Computed values

monoclinic Lu<sub>2</sub>WO<sub>6</sub>(001)/rhombohedral SbI<sub>3</sub>(01-12); r2SCAN+rVV10 with HSE06 band edges; valence band step from SbI<sub>3</sub> to Lu<sub>2</sub>WO<sub>6</sub> -2.76 eV; conduction band step from SbI<sub>3</sub> to Lu<sub>2</sub>WO<sub>6</sub> -0.20 eV
monolayer WSe2 on Nb2CS2; r2SCAN+rVV10; unrelaxed W<sub>sep</sub> 0.380 J/m^2; interface distance d 3.148 Å; work function Φ of the contact 5.790 eV; sheet-induced vacuum level shift -0.457 eV
TiC contact, (111) face, on the (000-1) face of 4H-SiC, with phosphorus on silicon sites at the interface, 3.05×10¹⁴ atoms/cm²; HSE06 hybrid DFT (remark: a nearly equal site gives another shift; the Fermi level reaches a band edge; the cell has a built-in field; an idealized interface; the same calculation in r2SCAN failed its lab check on Si and Ge); n-type SBH -0.06 eV; barrier height for hole injection from the contact 3.20 eV
I41md NbAs(101) on I-42d AgGaS2(110); r2SCAN+rVV10; closest atomic contact across the interface 2.44 Å; interface dipole potential -0.85 eV
AgTaO<sub>3</sub>–PbSn<sub>0.75</sub>Ti<sub>0.25</sub>O<sub>3</sub> heterointerface grown on PrScO<sub>3</sub>(001); a dielectric-dependent hybrid + spin-orbit coupling (remark: this method failed a lab check: barrier for electrons); conduction band step from AgTaO<sub>3</sub> to PbSn<sub>0.75</sub>Ti<sub>0.25</sub>O<sub>3</sub> 0.236 eV
Zr-terminated ZrB<sub>2</sub>(0001) (aluminium diboride structure) covered by Cr(110); r2SCAN+rVV10; reversible work per unit area to separate the interface into two free surfaces 4.65 J/m^2; work of adhesion W<sub>ad</sub> (at most 2γ_metal) 4.65 J/m^2; θ<sub>c</sub> 61 °; interface spacing 2.56 Å
P42/mnm RuIn3(001) on Ia-3 Sc2O3(100); r2SCAN+rVV10 with HSE06 band edges; valence band step from Sc<sub>2</sub>O<sub>3</sub> to RuIn<sub>3</sub> 4.08 eV; conduction band step from Sc<sub>2</sub>O<sub>3</sub> to RuIn<sub>3</sub> -1.05 eV
N replacing Ge or Si at the interface between Si<sub>0.5</sub>Ge<sub>0.5</sub> and the Si(110) substrate, 1.19×10¹⁴ atoms/cm²; r2SCAN meta-GGA (remark: another sort of site lies lower; the alloy is an ordered stand-in); segregation energy relative to bulk silicon -0.10 eV; E(solute at interface) − E(solute in bulk Si<sub>0.5</sub>Ge<sub>0.5</sub>) -0.02 eV; energy to move the dopant from the silicon interior to the Si<sub>0.5</sub>Ge<sub>0.5</sub> interior -0.08 eV; band offset shift (Si<sub>0.5</sub>Ge<sub>0.5</sub> − Si) -0.01 eV
W<sub>2</sub>C(101) (ζ-Fe2N structure) covered by Re(0001); r2SCAN+rVV10; reversible work per unit area to separate the interface into two free surfaces 4.66 J/m^2; work of adhesion W<sub>ad</sub> (at most 2γ_metal) 4.66 J/m^2; θ<sub>c</sub> 63 °; interface spacing 1.67 Å
orthorhombic SrHfO<sub>3</sub>(010) with a chalcopyrite MgGeAs<sub>2</sub>(001) overlayer; r2SCAN+rVV10; work per unit area to separate the interface into two free surfaces 1.22 J/m^2; closest atomic contact across the interface 1.99 Å; interface dipole potential 0.87 eV
tetragonal CuAl<sub>2</sub>(101)/monoclinic HfO<sub>2</sub>(111); r2SCAN+rVV10 with HSE06 band edges (remark: this method failed a lab check: a barrier's change between two metals on one substrate); φ<sub>Bn</sub> 0.96 eV; φ<sub>Bp</sub> 4.70 eV
LaOCl(001) (matlockite structure) covered by Sr(111); r2SCAN+rVV10; interface spacing 2.78 Å